Computed values

ordered YGa0.5Al0.5 (P4/mmm, No. 123) | GGA-PBEsol | calculated electronic band gap: 0.00 eV
Cr2Sc2Pb3As2O5 (I4/mmm, No. 139) | PBEsol+DMFT | calculated electronic band gap: 0.00 eV